{"formula": "SnTlRh3S2", "sg": "R-3m, No. 166", "xc": "r2SCAN+rVV10", "modulus of rigidity (G) [GPa]": 63, "Young's modulus [GPa]": 160}
{"formula": "La3BiS6", "sg": "P21/m", "xc": "DFT-r2SCAN", "net magnetic moment μ [μB per atom]": 0.0}
{"formula": "Ir4Fe5", "sg": "R-3m, No. 166", "xc": "DFT-r2SCAN", "net magnetic moment μ [μB per atom]": 0.4}
{"formula": "CdSn2As2", "sg": "I41/amd", "case": "(112) surface", "xc": "r2SCAN+rVV10", "electron work function [eV]": 4.9}
{"formula": "GaIn7As8", "sg": "P-4m2, No. 115", "xc": "HSE06+D3", "theoretical electronic band gap E_g with SOC included [eV]": 0.55, "ρ_calc [g/cm³]": 5.75, "E_hull (compound itself excluded from the hull) [meV atom⁻¹]": 8}
{"formula": "(100) ε-Cu3Sb surface", "case": "slab: large", "xc": "DFT-r2SCAN", "adsorption energy E_ads of H at the r2SCAN level [eV]": -0.34}
{"formula": "MoBi2O6", "sg": "Cmce, No. 64", "xc": "DFT-HSE06", "theoretical VBM–CBM gap [eV]": 0.9, "observed": "MoBi2O6 (Pca21): band gap = 2.6 eV"}
{"formula": "AlCuSc", "sg": "Imma, No. 74", "xc": "DFT-r2SCAN", "net magnetic moment μ [μB per atom]": 0.0}